DFT results

## ordered Zr0.2Ti0.8N [R-3m, no. 166], -0.8% (10-10) biaxial strain
PBE results
DOS near EF (about ±0.2 eV): 0.417 states/eV per atom
strain energy per atom: 2.302 meV/atom
mean biaxial stress (tension positive): -4.466 GPa